Computed values

Compound  Method  Result
CH3CHNCH3 adsorbed on the Co/Si termination of CoSi2(110)  rev-vdW-DF2  closest C(ads)–Si(surf) contact 1.95 Å; closest N(ads)–Si(surf) contact 1.74 Å; internal C-C bond length of the adsorbate 1.53 Å; intra-adsorbate C–N bond length 1.46 Å
CHCHCH adsorbed on Si-terminated Mo5Si3(110)  rev-vdW-DF2  closest C(ads)–Si(surf) contact 1.87 Å; closest C(ads)–Mo(surf) contact 2.36 Å; intra-adsorbate C–H bond length 1.09 Å; internal C-C bond length of the adsorbate 1.41 Å
C2H2–TiSi2(131) adsorption system (Strukturbericht C54 substrate, Si/Ti termination, Miller indices in the a < b < c setting)  rev-vdW-DF2  closest C(ads)–Si(surf) contact 1.87 Å; closest C(ads)–Ti(surf) contact 2.41 Å; intra-adsorbate C–H bond length 1.10 Å; internal C-C bond length of the adsorbate 1.38 Å